PBEsol predicts that a RhV7(100) slab [I4/mmm] (4.2 Å film) has a work function of 4.66 eV.
r²SCAN gives a CoTi4Zr(110) slab [P4/mmm] (8.3 Å film) (remark: doubtful) a work function of 4.04 eV.
PBEsol predicts that an Au3Sb2(010) slab [Ibam] (22.7 Å film) has a work function of 4.64 eV.
SCAN+rVV10 gives a D023 Ag3Mg(100) slab (10.2 Å film) a work function of 4.15 eV.